Within rev-vdW-DF2, the band of the C-O stretch of O bonded to C and three Mo (one mode per cell) at the reacting site after the step W(CO)6 → W(CO)5* + CO* on clean Mo(110) (1.1 nm² supercell) (remark: not checked against measurements; the product may have lower forms) is found to have an absolute IR intensity A per cell (E-field perpendicular to the surface) of 0.2 km/mol.
The band of the O-H stretch of OH bonded to Hf and Zn (one mode per cell) at the reacting site after the step Hf-O-H* + ZnEt2 → Hf-O-ZnEt* + C2H6 (earlier: HfCl4 binds at O-H and loses Cl as HCl, then H2O replaces the grafted group's Cl with OH, releasing HCl (three times)) on α-cristobalite SiO2(101) with 4.9 single silanols per nm² (1.6 nm² cell) was studied in rev-vdW-DF2 (remark: not checked against measurements; the product may have lower forms), where its absolute IR intensity A per cell (E-field perpendicular to the surface) equals 31 km/mol.
The band of the Si-B stretch of BH bonded to B and Si (mixed with the motion of the slab's own bonds; one mode per cell) at the reacting site after the step Si-H* + B2H6 → Si-B2H5* + H2 on Si(100)-(2×1), with one H on each dimer atom (1.2 nm² cell) was studied in rev-vdW-DF2 (remark: not checked against measurements; the product may have lower forms), where its absolute IR intensity A per cell (E-field perpendicular to the surface) equals 1.8 km/mol.
The band of the twist of NH2 bonded to two Si (one mode per cell) at the reacting site after the step N-MoCl4* + NH3 → N-MoCl3(NH2)* + HCl (earlier: MoCl5 binds at N-H and loses Cl as HCl; one surface proton had also moved) on β-Si3N4(0001) with 6.0 NH2 and 6.0 NH per nm² (1.5 nm² cell) was studied in rev-vdW-DF2 (remark: not checked against measurements; the product may have lower forms), where its absolute IR intensity A per cell (E-field perpendicular to the surface) equals 0.8 km/mol.
Within r²SCAN+rVV10, the band of the bend of OH bonded to Ga (one mode per cell) at the reacting site before the step O-H* + Si2Cl6 → O-Si(SiCl3)Cl2* + HCl (SiCl3 = trichlorosilyl) on amorphous InGaZnO₄ with 6.9 OH/nm² (1.2 nm² supercell) (remark: not checked against measurements; one small patch, and a learned potential made the glass) is found to have an absolute IR intensity A per cell (E-field perpendicular to the surface) of 15 km/mol.
The band of the skeletal bend at W bonded to five F and O (mixed with the Ru-F stretch of F bonded to Ru and W; one mode per cell) at the reacting site after the step WF6 → WF5* + F* on Ru(0001) covered by a quarter monolayer of hcp-hollow O in a (2×2) structure (1.0 nm² supercell) was studied in rev-vdW-DF2 (remark: not checked against measurements; the product may have lower forms), where its absolute IR intensity A per cell (E-field perpendicular to the surface) equals 0.0 km/mol.
Within r²SCAN+rVV10, the band of the O-H stretch of OH bonded to three Y (2 modes per cell) at the reacting site before the step O-H* + MoO2Cl2 → O-MoO2Cl* + HCl on bixbyite Y₂O₃(111) hydroxylated to 3.1 bridging OH groups per nm² (1.9 nm² supercell) (remark: not checked against measurements) is found to have an absolute IR intensity A per cell (E-field perpendicular to the surface) of 20 km/mol.
The band of the Si-O stretch of O bonded to two Hf and Si (mixed with the skeletal bend at Si bonded to three C and O; one mode per cell) at the reacting site after the step SiMe3Cl → SiMe3* + Cl* on clean monoclinic HfO₂(-111) surface (1.3 nm² supercell) was studied in GGA-PBEsol (remark: not checked against measurements; the product may have lower forms; rough, from few k-points), where its absolute IR intensity A per cell (E ∥ surface, both directions summed) equals 48 km/mol.